thermal ALD of Mo on Mo(321) from MoO2Br2, then CH3OH, doses: 10 Pa for 2 s then 100 Pa for 10 s, with 5 s purges | a mean-field microkinetic model on RPBE//rev-vdW-DF2 (worse than guessing on published processes) (remark: this model missed its lab check; every site acts as a step edge in the model; saturation is unsure, as dense layers rebuild the surface; no growth of Mo; that may be false, as this functional puts deposition too far uphill) | net areal density of Mo atoms added per cycle at 100 °C 0.00 atoms/nm² | net areal density of Mo atoms added per cycle at 200 °C 0.00 atoms/nm² | net areal density of Mo atoms added per cycle at 300 °C 0.00 atoms/nm² | net areal density of Mo atoms added per cycle at 400 °C -0.025 atoms/nm²